Calculations on Sn$_3$S$_2$Te$_4$ (P3m1) (+3% uniaxial strain along [11-20]) with rev-vdW-DF2 yield an a-axis lattice constant of 4.011 Å, a length of lattice vector c of 18.12 Å, a theoretical density of 6.035 g cm⁻³, a mean nearest-neighbour distance of 2.836 Å, a shortest Te–neighbor distance in the first coordination shell of 2.920 Å and a maximum first-shell Te–neighbour separation r$_{max}$ of 2.980 Å.